Simulation summary

SevenNet-0 (machine-learned potential) gives KMgN$_{3}$O$_{6}$ in R3 (remark: without LO-TO splitting) a highest phonon wavenumber at q = 0 (without LO–TO splitting) of 1381 cm^-1.